Calculated properties

a-InGaZnO4 model prepared by cooling at 3 K/ps, O atom (bonded to 3 Ga; 2.48 Å from the defect) at interstitial H (charge -1; as a hydroxyl; nearest metals Ga at 2.4 Å, In at 2.5 Å, In at 2.8 Å, In at 3.2 Å and Zn at 3.3 Å) by LAK on r²SCAN geometries (remark: such values missed their lab check; a learned potential made the glass; it may ionize in a larger cell; metals trap two of the electrons, and in HSE06 such forms are almost never as stable as charge +1; includes a lasting rearrangement of the glass) -> ¹⁷O quadrupole coupling constant (C_Q) 5.32 MHz